| formula | space group | case | functional | remark | formation energy [eV/atom] | experiment |
|---|---|---|---|---|---|---|
| CuNi2Sn | R3m, no. 160 | - | SevenNet-0 (machine-learned potential) | - | -0.1 | - |
| InO8Si2V | I-4m2, no. 119 | - | PBE | - | -2.1 | - |
| ordered In0.75Ga0.25Se | Cm, no. 8 | - | PET-OMat-S+D3(BJ) (machine-learned potential) | - | -0.5 | - |
| AlCsSeTe | Fmmm, no. 69 | - | PET-OMAD-S (machine-learned potential) | - | -0.9 | - |
| BaCoO10V3 | P-1, no. 2 | - | PBE+U | - | -2.3 | - |
| CdHgSe4Zn2 | P3m1, no. 156 | P3m1 order with 10% unlike pairs | PBEsol | - | -0.5 | - |
| zincblende hafnium carbide | - | - | PBE | - | -0.4 | HfC (cubic, Fm-3m): formation enthalpy -225.9 kJ/mol (298 K) |
| SnTe4Zn3 | P4/mmm, no. 123 | - | PET-OMat-S (machine-learned potential) | - | -0.2 | - |
| NbSi3C2Ge2 | P3m1 | - | r2SCAN+rVV10 | doubtful: it includes the strain energy of another functional's geometry | 0.2 | - |
| potassium metasilicate | C2/c, no. 15 | - | rev-vdW-DF2 | doubtful: it includes the strain energy of another functional's geometry | -2.3 | K2SiO3 (phase not stated): formation enthalpy -365.9 kcal/mol (298 K) |
| TaWB2 | R-3m | - | rSCAN | doubtful: it includes the strain energy of another functional's geometry | -0.5 | - |
| Al2GaLuO6 | R3, no. 146 | - | SevenNet-l3i5 (machine-learned potential) | - | -2.8 | - |
| Pb3HfTi2O9 | P4mm | - | RPBE | doubtful: it includes the strain energy of another functional's geometry | -2.3 | - |
| AlInO3 | P63/mmc, no. 194 | - | PBEsol | - | -2.4 | - |
| BiO6Pb2Sc | Fm-3m, no. 225 | - | BLYP | doubtful: it includes the strain energy of another functional's geometry | -1.6 | - |
| Zr4Al3C6 | P63/mmc | - | r2SCAN | - | -0.8 | - |